First-principles data

- Sr-Zn-Ga compound Sr2ZnGa (P21/m, #11): r²SCAN states at the Fermi level 0.59 per eV per atom
- SrAlIO6 (P-31c): r²SCAN volume 13.2 Å³ per atom
- Lu2Co2Pb (Cmmm): r²SCAN states at the Fermi level per eV per atom of its element (Lu 5d) 0.23, states at the Fermi level per eV per atom of its element (Lu 4f) 0.001, states at the Fermi level per eV per atom of its element (Co 3d) 0.17, states at the Fermi level per eV per atom of its element (Pb 6s) 0.014, states at the Fermi level per eV per atom of its element (Pb 6p) 0.29
- ScPdSi2 (scandium palladium silicide) (Cmcm, #63): r²SCAN states at the Fermi level per eV per atom of its element (Sc 3d) 0.63, states at the Fermi level per eV per atom of its element (Pd 4d) 0.13, states at the Fermi level per eV per atom of its element (Si 3p) 0.17